NbC (niobium monocarbide) (Fm3̄m), at the lattice parameters of HfC / SevenNet-0 (machine-learned potential) / polycrystalline longitudinal sound velocity: 7.025 km s⁻¹ / S-wave velocity of the polycrystalline material: 3.989 km s⁻¹ / θD from elastic constants: 567.8 K [experimental value: unstrained NbC (Fm-3m): Debye temperature = 761 K (calorimetric, per gram-atom basis, average or preferred value, low-temperature heat capacity)]